Computed values

| formula | system | theory | remark | result |
|---|---|---|---|---|
| the fcc Cu(111) / 6 atomic planes of rock-salt TiN(001) / fcc Cu(111) junction | listed from the bottom up, matched at 5:3:5 surface cells, strained by up to 2.3%, each crystal's close-packed rows turned from the last one's by 14° then 14°, the two leads aligned | GGA-PBEsol | the same calculation in r2SCAN missed its lab check; an idealized interface | W_a of the upper Cu/TiN interface 1.42 J/m² |
| gaseous RuO2(OH)2 | - | ωB97X-D3(BJ) | - | dipole moment 2.16 D |
| the gas-phase dissociative electron attachment e⁻ + AlCl2Br → AlClBr⁻ + Cl | - | ωB97M-V//ωB97X-D3(BJ) | not checked against measurements | 0 K thermochemical limit for the reaction 2.46 eV |
| Ir(111) slab with a p(2×2) array of O adatoms in threefold fcc positions (¼ monolayer) | B atom (bonded to 3 Cl, and to O of the surface) of intact adsorbed BCl3, adsorbed at a surface density of 0.98 × 10¹⁴ per cm² | r2SCAN+rVV10 | partly dissociated, with a bond stretched by over 18%; a bond of the surface opens | smallest bond length d(B–Cl) 1.77 Å; longest B–Cl bond 2.11 Å; adsorbate–surface B–O bond length 1.33 Å; height above the topmost non-hydrogen atom of the adsorbate-free surface 1.6 Å |